DFT results

| compound | symmetry | method | remark | energy of mixing from SnSe and SnS in the Cmcm structure [meV/atom] |
|---|---|---|---|---|
| Sn4SeS3 | Cm, No. 8 | mBEEF | doubtful: it includes the strain energy of another functional's geometry | -0.383 |